According to optB88-vdW//rev-vdW-DF2, AlO_ads → Al_ads + O_ads on the (321) surface of molybdenum (remark: this method puts whole depositions too far uphill) has a ΔrE for separately adsorbed species of 0.18 eV.

According to rev-vdW-DF2, CHC* dissociation to C2* + H* on the CoSi(100) surface exposing both Co and Si (remark: not checked against measurements) has a ΔrE for separately adsorbed species of 0.45 eV.

According to r2SCAN, a vacancy on the O sublattice in sinoite (N₂OSi₂) (net spin 0 μB at charge 0 and 1 μB at charge -1) (remark: such energies were too low in their lab check) has a vertical photoionisation energy for electron release from charge state -1 of 1.65 eV and a vertical PL energy, valence band hole captured by the defect at q = -1 of 3.98 eV.

At the DD-r2SCAN level, Be on Si's site in α-quartz SiO2 (P3221) (net spin 1 μB at charge -1 and 0 μB at charge -2) (remark: such values missed their lab check) shows a relaxation energy in charge state -1, from the equilibrium geometry of charge state -2 of 1.53 eV, a S (q = -1, from the q = -2 geometry) of 30, a 1D effective phonon energy ħΩ, charge -1, -1/-2 CCD of 44 meV, a relaxation energy in charge state -2, from the equilibrium geometry of charge state -1 of 1.90 eV, a S (q = -2, from the q = -1 geometry) of 27 and a 1D effective phonon energy ħΩ, charge -2, -1/-2 CCD of 65 meV.

At the ωB97M-V//PBE0-D3(BJ) level, the gas-phase reaction YCl → Y + Cl (remark: not checked against measurements) shows a bond strength as the dissociation enthalpy at T = 298 K of 509.4 kJ/mol, a reaction free energy at 298 K and 1 bar of 480 kJ/mol, a reaction free energy at 500 K and 1 bar of 459 kJ/mol and a reaction free energy at 700 K and 1 bar of 437 kJ/mol.

According to HSE06, near-interface trivalent germanium (two Ge back bonds, one O back bond), Al₂O₃ on Ge(001) (0.2 Å into the Ge from interface 2, the lower (001) face of Ge against Al2O3) (remark: one site in one model) has a net spin magnetic moment in charge state -1 of 0.00 μB, a closest-neighbor bond length of the Ge atom, to O, charge state -1 of 1.851 Å and an IAO atomic charge of Ge for the defect in charge state -1 of 0.53 e.

At the HSE06 level, Hf on La's site in hexagonal La2O3 (P-3m1) (in its lowest form at each charge) (remark: not checked against measurements) shows a relaxation volume of the defect with charge -1, electron chemical potential at the VBM of -0.3 Å^3, an Ω_rel for q = -1 with EF at the conduction-band minimum of -1.1 Å^3, a slope of defect formation energy vs. (001) biaxial tensile strain, charge state -1, Fermi level at VBM of -9 meV/%, a dE_f/dε for uniaxial stress ∥ [100] (ε > 0 in tension, q = -1, EF = E_VBM, min. over orientations) of -63 meV/% and a formation energy change per unit tensile strain under [100] uniaxial stress, highest value over orientations, q = -1, EF at the valence band maximum of 30 meV/%.

At the rev-vdW-DF2 level, interstitial C at the coincidence interface of Al-terminated θ-CuAl2(001) with two sheets of graphene (one solute atom per 1.08 nm², matched at 3:20 surface cells, rotated by 15°, graphene strained by 3.5% and -0.4%) (remark: the same calculation in r2SCAN missed its lab check; an idealized interface, with no sites tried inside the graphene) shows a Rice-Wang strengthening potency per solute atom for solute remaining on graphene after fracture (negative for an embrittler) of 4.66 eV.

According to PBE0-D3(BJ)//ωB97X-D3(BJ), electron-impact polar dissociation of Ga(OH₂) gas to Ga⁻ + H₂O⁺ (remark: not checked against measurements; an atom's spin-orbit lowering may be too small) has a 0 K thermochemical threshold energy of 12.29 eV.

According to rev-vdW-DF2, 1,3-dimethylimidazol-2-ylidene adsorbed on bare Cu(111) (coverage 1.14 per nm², intact) (remark: the same calculation in r2SCAN+rVV10 missed its lab check) has an adsorption energy (negative if bound) of -1.50 eV.

According to ωB97M-V//ωB97X-D3(BJ), the unimolecular decomposition of AlOCl(g) to AlCl(g) and O(g) (remark: not checked against measurements) has a bond dissociation energy D_0 of 4.17 eV.

According to PBEsol on rescaled r2SCAN geometries, a F interstitial defect in cubic RuSi (Pm-3m, no. 221) (most stable site, F next to 1 Si, host Si displaced off the lattice sites, F taken from F2 gas) (remark: not checked against measurements) has a dissolution energy neglecting zero-point vibrations of 2.63 eV and an energy of solution corrected for zero-point vibrations using r2SCAN frequencies of 2.68 eV.

According to HISS, a vacancy on the Si sublattice in 3C-CSi (net spin 0 μB at charge 0 and 1 μB at charge -1, in a metastable form at charge -1) (remark: the spin is unsure; may be a broken-symmetry spin state) has a generalized coordinate change ΔQ, charge states 0/-1 of 0.90 amu^½ Å and a maximum atomic displacement between charge states 0 and -1 of 0.13 Å.

According to harmonic transition-state theory on r2SCAN+rVV10//rev-vdW-DF2, the reaction (Cp)* → CHCHCHCHCH* on Si-terminated MnP-type RhSi(011) (axes b < a < c) (remark: the same calculation in rev-vdW-DF2 missed its lab check on barriers) has a log10 of the forward rate constant in s⁻¹ at 200 °C of -6.7, a log10 of the forward rate constant in s⁻¹ at 300 °C of -3.3, a log10 of the forward rate constant in s⁻¹ at 400 °C of -0.9 and a log10(k_rev/s⁻¹) at 300 °C of 0.5.

At the r2SCAN ΔSCF on r2SCAN+rVV10 geometries level, a C atom (in C2H6Al; bonded to 3 H and Al; one of 2 alike) of reacted AlMe3 (split into C2H6AlF (with F from the slab, with no bond to the surface) and CH3 (on Si)) on β-Si3N4(0001) with 6.0 F and 6.0 NH per nm² (coverage 0.67 per nm²) (remark: not checked against measurements; other products may be lower) shows a C 1s core-level shift (CLS) referenced to C coordinated by 3 H and Al in the free AlMe3 molecule of -0.16 eV, an initial-state shift ΔE_init(C 1s) relative to C bonded to 3 H and Al in a free AlMe3 molecule of 0.66 eV and a final-state (screening) part of the C 1s shift (relative to C bonded to 3 H and Al in gaseous AlMe3) of -0.82 eV.

According to ωB97X-D3(BJ), the gas-phase reaction between RuO₄ and H₂O yielding the addition product RuO₃(OH)₂ (remark: a species has a lower, rearranged form) has an entropy of reaction at 298 K and 1 bar of -132.7 J/(mol K) and a zero-point vibrational energy contribution to the heat of reaction of 11.2 kJ/mol.

According to ωB97M-V/C-PCM//B3LYP-D4, the breaking of the Si-Ge bond in a cluster model of SiGe, SiH₂(OH)-Ge(SiH₃)₃, on reaction with F⁻ in the aqueous phase (3 further explicit waters, etchant at 1 mol/L, associative path) (remark: this method missed its lab check) has a Gibbs free energy change from the separated reactants to the product complex at 25 °C of -35.7 kJ/mol.

At the r2SCAN level, a Ga atom (neighbours O at 1.83, 1.84 and 1.91 Å; H at 1.55 Å; nearest metal Zn at 3.05 Å; 1.55 Å from the defect) at an O vacancy holding two H (charge 0; as two H on metals; the missing O was bonded to 3 Ga; nearest metals Ga at 1.9 Å, Ga at 2.0 Å, Ga at 2.4 Å, Ga at 3.3 Å and Ga at 3.4 Å) in amorphous Ga-Zn-O with Ga:Zn = 2:1 (remark: not checked against measurements; a learned potential made the glass; with the core hole its sign may differ) shows an initial-state ΔBE(Ga 1s) vs. the Ga mean in the defect-free film of 0.18 eV and a defect-induced initial-state shift in the Ga 1s binding energy of the same atom of -0.25 eV.

At the CCSD(T)//PBE0-D3(BJ) level, the gas-phase reaction LiF → Li + F (remark: not checked against measurements) shows a bond strength as the dissociation enthalpy at T = 298 K of 568.4 kJ/mol.

According to r2SCAN+rVV10, copper cluster containing 3 atoms, supported on ruthenium(0001) (lowest heaped or upright form) (remark: the program warned about an electronic state) has a min. d(Cu–Cu), intracluster of 2.31 Å, a shortest adsorbate–Ru(surface) distance of 2.50 Å, a Bader net charge on the supported cluster (positive = electron-deficient) of 0.09 e, a sum of the Hirshfeld spin moments of the cluster atoms of 0.0 μB and an energy to detach the cluster from the support with its shape held frozen (positive if bound) of 5.94 eV.

According to r2SCAN+rVV10, the reaction SiH2Cl2(g) → SiH2Cl* + Cl* (dissociative adsorption) at the two atoms of one dimer (bare Si and bare Si) on Si(001)-2×1 with H background coverage around the reaction site and one Ge atom just beneath that site (2.36 nm² cell) (remark: this method missed its lab check on barriers) has an Ea (relative to the adsorbed state) of 0.07 eV, a transition state energy with respect to the isolated reactants of -0.32 eV, a backward reaction barrier of 2.08 eV and a max(Ej − Ei) over all states i and later states j of the reaction path of 0.07 eV.

At the r2SCAN level, an O atom (bonded to 1 In and 3 Zn; 3.26 Å from the defect) at an O vacancy holding two H (charge 0; as two H on metals; the missing O was bonded to 2 In and 2 Zn; nearest metals Zn at 1.9 Å, In at 2.1 Å, In at 2.2 Å, Zn at 3.0 Å and Zn at 3.3 Å) in amorphous In-Zn-O with In:Zn = 1:2 (remark: such values missed their lab check; a learned potential made the glass) shows a ¹⁷O quadrupole coupling constant (C_Q) of 1.86 MHz and a quadrupole asymmetry parameter η of 0.24.

According to ωB97M-V/C-PCM//B3LYP-D4, the wet-etch step in which aqueous F⁻ with NH₄⁺ cleaves the Si-Si bond of Si(SiH₃)F₂-SiH₃ (cluster model of Si) (3 further explicit waters, etchant at 1 mol/L, its parts already together, associative path) (remark: this method missed its lab check; no saddle was found, so a constrained structure stands in for it) has an activation free energy from the separated reactants to the first transition state (Si–F bond formation) at 25 °C of 29.6 kJ/mol.

At the LAK + Landauer transport level, substitutional Ru on the Al site at the 52.2° Σ75 (3 -4 0)/(2 -11 10) asymmetric grain boundary in CsCl-type RuAl (lowest arrangement found, 5.99 antisite atoms per nm²) (remark: the same calculation in r2SCAN missed its lab check on pure metals' clean boundaries; includes any change in the boundary's own structure; without spin, though a magnetic state lies lower) shows an impurity-induced excess boundary resistance (resistance × area) of 0.388 fΩ m².